{"formula": "gaseous Ru(OMe)", "case": "name: methoxoruthenium", "xc": "G0W0@ωB97X-D3(BJ)//ωB97X-D3(BJ)", "remark": "not checked against measurements", "binding energy of occupied level 13 (counted from the highest, with levels of like energy grouped) [eV]": 14.7, "binding energy of occupied level 14 (counted from the highest, with levels of like energy grouped) [eV]": 14.9, "binding energy of occupied level 15 (counted from the highest, with levels of like energy grouped) [eV]": 21.1, "binding energy of occupied level 16 (counted from the highest, with levels of like energy grouped) [eV]": 29.0}
{"formula": "vacant O site near the boundary between non-crystalline Al2O3 and non-crystalline InGa3Zn2O8", "case": "at a depth of 2.0 Å in amorphous Al2O3 from interface 1", "xc": "HSE06", "remark": "one site in one model; one charge is only metastable; the defect moves or rebonds away from this site; an unsure charge correction; a lower structure may be missing; this method missed its lab check", "transition level above valence band of amorphous InGa3Zn2O8 (+2/+1) [eV]": 4.99, "transition level above valence band of amorphous InGa3Zn2O8 (+2/0) [eV]": 3.75}
{"formula": "HfO2/SiO2 on Si0.5Ge0.5(001) strained to Si", "case": "O atom (bonded to 3 Hf at 1.95 to 2.23 Å; 0.1 Å into the amorphous SiO2 from the SiO2/HfO2 interface nearest the channel's lower face) in a stack", "xc": "HSE06", "remark": "one small model of the interface; the alloy is an ordered stand-in", "intrinsic-atomic-orbital (IAO) charge of O (ground state) [e]": -0.72}
{"formula": "HfC", "sg": "Fm-3m", "case": "Au migration by the vacancy mechanism, on Hf's site, paired with a vacancy of Hf, rich limits set by the pure elements or spontaneous vacancies, ignoring other compounds", "xc": "optB86b-vdW on r2SCAN geometries", "remark": "the same calculation in r2SCAN missed its lab check; an upper bound; a lower path may be missing; diffusion in real samples may be far faster", "activation energy of diffusion with equilibrium vacancies (Hf-rich) [eV]": 9.98, "activation energy of diffusion with equilibrium vacancies (C-rich) [eV]": 8.56}
{"formula": "diffusion of O toward the bulk at the Si/Ti-terminated TiSi(210) surface", "case": "axes b < c < a, the most weakly bound atom of an adsorbed layer of 5.1 O atoms/nm² (5 per cell), with the others left on the surface, from its most stable site on the surface to that up to 2.15 Å deep", "xc": "r2SCAN+rVV10 + harmonic transition-state theory on rescaled rev-vdW-DF2 geometries and vibrations", "remark": "not checked against measurements; the saddle leads to a state with a displaced host atom", "log10 of the rate constant in s⁻¹ (200 °C)": -7.6, "log10 of the rate constant in s⁻¹ (300 °C)": -4.0, "log10 of the rate constant in s⁻¹ (400 °C)": -1.4}
{"formula": "alpha-Al2O3", "case": "Al-site Sc (Sc_Al), most stable configuration of each charge state", "xc": "HSE06", "remark": "not checked against measurements", "transition level above valence band (0/-1) [eV]": 7.67, "pressure coefficient of the transition level's height above the valence band (0/-1) [meV/GPa]": 18, "pressure coefficient of the transition level's depth below the conduction band (0/-1) [meV/GPa]": 33}
{"formula": "surface reaction cyclo[C(CH3)(SiI)CHCHCHCH]* → cyclo[C(CH3)(Si)CHCHCHCH]* + I* over the Si-terminated (210) facet of HfSi (axes b < c < a)", "xc": "harmonic transition-state theory on rev-vdW-DF2", "remark": "this method missed its lab check on barriers; no saddle, as the path falls straight to the products", "log10 of the forward rate constant in s⁻¹ (200 °C)": 9.6, "log10 of the forward rate constant in s⁻¹ (300 °C)": 10.1, "log10 of the forward rate constant in s⁻¹ (400 °C)": 10.4, "log10 of the backward rate constant in s⁻¹ (300 °C, per site at unit coverages)": 11.4}
{"formula": "BCl3/AlN(0001) with OH and H2O on the top-layer Al atoms in a 3:1 ratio", "case": "adsorbed without dissociation, 1.00/nm²", "xc": "r2SCAN+rVV10", "remark": "the slab has an unscreened polarization field; the surface is metastable, as it has a lower form; a bond of the surface opens", "shortest bond from adsorbate B to surface O [Å]": 1.35, "shortest hydrogen bond (O-H···Cl, from the surface's H to the acceptor) [Å]": 2.00, "largest change in B-Cl bond length on adsorption [Å]": 0.216}
{"formula": "clean Ge(111) 2×2 surface with Ge adatoms", "case": "reaction BCl3(g) → BCl2* + Cl* (dissociative adsorption; BCl2 goes to the Ge rest atom and Cl to the Ge adatom) at an adatom and the nearest rest atom (bare Ge and bare Ge), 1.66 nm² supercell", "xc": "transition-state theory on HSE06-D3(BJ)//r2SCAN+rVV10", "remark": "r2SCAN+rVV10 missed its lab check on barriers", "log10 of the rate constant of crossing the barrier in s⁻¹ (from the adsorbed state, 300 °C)": 8.9, "log10 of the rate constant of crossing the barrier in s⁻¹ (from the adsorbed state, 400 °C)": 9.5, "log10 of the rate constant of crossing the barrier in s⁻¹ (from the adsorbed state, 500 °C)": 9.9}
{"formula": "aqueous cleavage of the Si-O bond of SiF-O at a corner of the cube Si8O12, whose other corners bear H (a cluster model of SiO2) by HF", "case": "explicit solvation by 3 further H2O, 1 mol dm⁻³ etchant, by an associative mechanism", "xc": "ωB97M-V/SMD//B3LYP-D4", "remark": "this method missed its lab check", "electronic energy of the product complex relative to the separated reactants [kJ/mol]": -27.3}
{"formula": "surface reaction Mo((CH3)3CN)2(N(CH3)2)2* -> Mo((CH3)3CN)(N(CH3)2)2* + (CH3)3CN* on NH/Mo(321) at 9.0 NH per nm²", "case": "supercell area of 1.67 nm²", "xc": "rev-vdW-DF2", "remark": "this method missed its lab check on clean surfaces' barriers; the barrier may be far too high, as the path may not begin at the reactant's lowest pose; the layer rearranges into a higher form than its reference, and a lower one may exist; the search may have missed a lower arrangement of the layer; DFT didn't follow the whole path", "energy of the transition state relative to the gas-phase reactant [eV]": 0.39}
{"formula": "MoOCl2F2 + HF → MoOClF3 + HCl (gas-phase protonolysis)", "xc": "ωB97X-D3(BJ)", "Mo-Cl distance (reacting bond in the first reactant) [Å]": 2.26, "Mo-Cl Mayer bond order (reacting bond in the first reactant)": 1.05, "Hirshfeld charge on the Mo in the first reactant [e]": 0.96, "H-F distance (reacting bond in the second reactant) [Å]": 0.93, "H-F Mayer bond order (reacting bond in the second reactant)": 0.97}
{"formula": "amorphous HfO2 film on a monolayer of WS2", "case": "O atom (bonded to 3 Hf at 1.99 to 2.12 Å; 3.9 Å from the defect's centre; 3.3 Å into the amorphous HfO2 from the interface) at an O vacancy (charge +2; 2.1 Å into the amorphous HfO2 from the interface) in a stack", "xc": "HSE06 ΔSCF on HSE06+D3(BJ) geometries", "remark": "atoms' shifts narrowly missed their lab check; one small model of the interface; includes a wider rearrangement of the stack", "core-level O 1s binding-energy shift (relative to the same atom without the defect) [eV]": 1.07}
{"formula": "O vacancy near the SiO2/Si0.75Ge0.25(001) interface, with Si0.75Ge0.25 strained to Si", "case": "5.7 Å into the amorphous SiO2 from interface 1, total charge 0, reaction: Si-Si + HCl → Si-Cl + H-Si", "xc": "HSE06", "remark": "one path at one site in one model; an end point may not be fully relaxed; may include a change elsewhere in the stack; more than one step, with one saddle converged; not checked against measurements", "energy of the transition state relative to the neutral site alone and HCl in the gas [eV]": 1.71}
{"formula": "rutile TiO2(110) after chlorination to a terminal Cl density of 2.6/nm² and a bridging Cl density of 2.6/nm²", "case": "etch step *TiCl2 + HF(g) → *TiCl2-F + H (on 1 O), where F is shared with Ti (HF splitting its H-F bond), initial-state bond distances from one Ti at the site: 1.83, 1.84, 1.96 and 2.01 Å to O, 2.47 and 2.50 Å to Cl, surface cell of 1.15 nm²", "xc": "rev-vdW-DF2//r2SCAN+rVV10", "remark": "not checked against measurements; includes the strain of a crowded layer; sensitive to the slab's thickness", "adsorption energy before reaction (negative if bound) [eV]": -0.80}
{"formula": "amorphous SiO2 with 4.1 OH/nm²", "case": "band of the bend of OH bonded to Si (the lower in wavenumber of 2 such; 2 modes per cell) at the reacting site before the step O-H* + O-HfCl3* → (O)2HfCl2* + HCl (earlier: HfCl4 binds at O-H and loses Cl as HCl), 1.5 nm² surface cell", "xc": "r2SCAN+rVV10", "remark": "such values missed their lab check in r2SCAN+rVV10; one small patch, and a learned potential made the glass", "harmonic wavenumber of the band's lowest mode [cm-1]": 871, "harmonic wavenumber of the band's highest mode [cm-1]": 878}